According to PET-OMat-S (machine-learned potential), neutral interstitial yttrium (Y(i)) in trigonal Mg3Y3PdAuCu in No. 143 (27-atom cell, from the pure elements) (remark: doubtful: a label or description may not fit the structure that was computed) has a formation energy of 2.78 eV.

At the DFT (PBEsol) level, a neutral Cs vacancy in Cs2RhF4Cl2 in I4/mmm (36-atom cell, from the pure elements) shows a formation energy of 4.87 eV.